First-principles data

hexagonal ScHfSnC (P63mc, No. 186) / DFT (r2SCAN) / Sc-site Vzz: 1.26 ×10²¹ V/m² / EFG asymmetry parameter η at the Sc site: 0.00 / modulus of the scandium nuclear quadrupole coupling e²Qq/h: 6.72 MHz / highest zero-field quadrupole resonance frequency of the Sc nuclei: 1.44 MHz / Hf-site Vzz: 10.3 ×10²¹ V/m² / EFG asymmetry parameter η at the Hf site: 0.00
triclinic Ag2CdIBr3 (P1, No. 1) / r²SCAN+rVV10 / Cd-site Vzz: -1.25 ×10²¹ V/m² / EFG asymmetry parameter η at the Cd site: 0.69 / I-site Vzz: 19.5 ×10²¹ V/m² / EFG asymmetry parameter η at the I site: 0.80 / modulus of the iodine nuclear quadrupole coupling e²Qq/h: 324 MHz / highest zero-field quadrupole resonance frequency of the I nuclei: 88.6 MHz
LaCuF6 (R-3m) / DFT (r2SCAN) / La-site Vzz: 2.49 ×10²¹ V/m² / EFG asymmetry parameter η at the La site: 0.00 / modulus of the lanthanum nuclear quadrupole coupling e²Qq/h: 12.4 MHz / highest zero-field quadrupole resonance frequency of the La nuclei: 2.66 MHz / Cu-site Vzz: 0.139 ×10²¹ V/m² / EFG asymmetry parameter η at the Cu site: 0.01
rhombohedral La4Ge3S12 (R3c, No. 161) / DFT (r2SCAN) / Ge-site Vzz: 5.23 ×10²¹ V/m² / EFG asymmetry parameter η at the Ge site: 0.61 / modulus of the germanium nuclear quadrupole coupling e²Qq/h: 24.8 MHz / highest zero-field quadrupole resonance frequency of the Ge nuclei: 4.00 MHz